Computed values

Task: estimate the PBEsol on HSE06 geometries result for H in an interstitial position adjacent to a Na substitutional on Mg (Hᵢ–Na_Mg) in magnesia (MgO) (#225) (charge -1, spin 1/2, about C3v symmetry, nucleus: Mg with 6 O at 2.05 to 2.14 Å, 3.45 Å from the atom with the most spin, mean of 6 alike) (remark: this charge is never the stable one; the isotropic part lacks core polarization).
Answer: isotropic part of the ²⁵Mg hyperfine tensor -0.78 MHz and anisotropic ²⁵Mg hyperfine coupling constant b (A∥ = a + 2b) -0.13 MHz

Task: estimate the r2SCAN on HSE06 geometries result for Cr in an interstitial position adjacent to a substitutional Ga impurity (Crᵢ–Ga_Si) in diamond cubic elemental silicon (charge +1, spin 2, about Cs symmetry, nucleus: Si with 3 Si at 2.35 to 2.38 Å, 1 Ga at 2.53 Å and 1 Cr at 2.66 Å, 2.66 Å from the atom with the most spin, mean of 2 alike) (remark: the isotropic part lacks core polarization).
Answer: ²⁹Si Fermi contact term 6.61 MHz and ²⁹Si anisotropic hyperfine parameter b (with A∥ = a + 2b) 2.37 MHz